Crystal; Case; Functional; Remark; ¹H isotropic hyperfine coupling constant [MHz]; Smallest-magnitude principal value of the ¹H hyperfine tensor [MHz]; ¹H A-tensor principal value (middle by absolute value) [MHz]; ¹H hyperfine coupling tensor principal component (largest in magnitude) [MHz]
amorphous Ga-Zn oxide (Ga:Zn = 5:1); "H atom (neighbours Ga at 1.52 Å (which has 3 O); nearest O at 2.62 and 2.70 Å) at an O vacancy holding one H (charge 0; as H on metal; the missing O was bonded to 3 Ga; nearest metals Ga at 1.5 Å, Ga at 2.9 Å, Ga at 3.1 Å, Ga at 3.2 Å and Ga at 3.3 Å)"; LAK on r2SCAN geometries; "not checked against measurements; a learned potential made the glass; this form is never the stable one in HSE06"; 1.3; 0.0; 0.7; 3.0
amorphous In-Ga-Zn oxide (In:Ga:Zn = 2:1:1); "H atom (neighbours Zn at 1.68 Å (which has 3 O), Zn at 1.77 Å (3 O), In at 2.44 Å (4 O); nearest O at 2.59 and 2.69 Å) at an O vacancy with one H 2.0 Å away (charge 0; as H on metal; the missing O was bonded to 1 In, 1 Ga and 1 Zn; the metals nearest to the vacant site are Ga at 1.7 Å, In at 2.3 Å, Zn at 2.6 Å, Zn at 2.9 Å and Ga at 3.4 Å)"; HSE06 on r2SCAN geometries; "not checked against measurements; a learned potential made the glass; this form is never the stable one in HSE06"; 79.2; 75.3; 76.6; 85.7
a-Ga-Zn-O (cation ratio Ga:Zn = 1:1); "H atom (neighbours Ga at 1.56 Å (which has 2 O), Ga at 1.96 Å (4 O); nearest O at 2.30 and 2.50 Å) at an O vacancy with one H 2.5 Å away (charge 0; as H on metal; the missing O was bonded to 1 Ga and 2 Zn; the metals nearest to the vacant site are Ga at 1.6 Å, Zn at 1.7 Å, Zn at 2.3 Å, Ga at 3.2 Å and Ga at 3.4 Å)"; LAK on r2SCAN geometries; "not checked against measurements; a learned potential made the glass; this form is never the stable one in HSE06"; 143; 141; 142; 146
a-In–Ga–Zn–O with cation ratio In:Ga:Zn = 1:4:1; "H atom (neighbours Ga at 1.60 Å (which has 3 O), In at 2.06 Å (5 O); nearest O at 2.66 and 2.69 Å) at an O vacancy holding one H (charge 0; as H on metal; the missing O was bonded to 1 In and 2 Ga; nearest metals Ga at 1.7 Å, In at 2.2 Å, Ga at 2.9 Å, Ga at 3.2 Å and Ga at 3.6 Å)"; HSE06 on r2SCAN geometries; "not checked against measurements; a learned potential made the glass; it may ionize in a larger cell; this form is never the stable one in HSE06"; 3.3; 2.1; 2.4; 5.3
a-In–Ga–Zn–O with cation ratio In:Ga:Zn = 5:1:6; "H atom (neighbours Zn at 1.62 Å (which has 3 O), Zn at 1.81 Å (4 O), Zn at 1.90 Å (4 O); nearest O at 2.30 and 2.56 Å) at an O vacancy with one H 4.0 Å away (charge 0; as H on metal; the missing O was bonded to 4 Zn; the metals nearest to the vacant site are Zn at 1.7 Å, Zn at 1.9 Å, Zn at 2.0 Å, In at 2.5 Å and Zn at 3.2 Å)"; DFT (r2SCAN); "not checked against measurements; a learned potential made the glass; it may ionize in a larger cell; this form is never the stable one in HSE06"; 28.3; 27.3; 28.1; 29.7